Simulation summary

| Formula | Space group | Functional | Lowest optical phonon at the zone centre (negative if imaginary) [cm⁻¹] |
|---|---|---|---|
| Al₄Ni₃Ru | P4/mmm | DFT-PBEsol | 156.1 |